Calculated properties

PBEsol gives a neutral Zr-on-Ti antisite defect (site 2 of 2) in ordered Zr0.25Ti0.75O2 (space group Cmmm) (periodic cell with 24 atoms) a calculated widest gap near the Fermi level of 2.145 eV and a calculated gap between filled and empty levels of 2.145 eV.

HSE03 predicts that Cu substituting for Zn (site 1 of 2) in HZn2PO5 (space group P-1) (1 in 8) (remark: doubtful) has a calculated widest gap near the Fermi level of 3.786 eV.

PBE predicts that a neutral Ge self-interstitial in ordered Ge0.3125Si0.6875 (space group Pm) (periodic cell with 32 atoms) has a calculated widest gap near the Fermi level of 0.226 eV and a calculated gap between filled and empty levels of 0.000 eV.

HSE03 predicts that ordered CdS0.2Se0.8 (space group Imm2) has a calculated widest gap near the Fermi level of 1.383 eV and a calculated gap between filled and empty levels of 1.383 eV.